Calculated properties

r²SCAN+U predicts that the (10-10) face of SrFe12O19 (strontium hexaferrite) in No. 194 has an adsorption energy of H of -1.95 eV.